Simulation summary

Within PET-OMAD-S (machine-learned potential), Sn₄Pb₄S₄TeSe₃ (I4/mmm) (remark: doubtful: the cell and its end members may not have kept one structure) is found to have an energy of mixing from PbSnSSe and PbSnSTe in the P4/mmm structure of 0.801 meV/atom.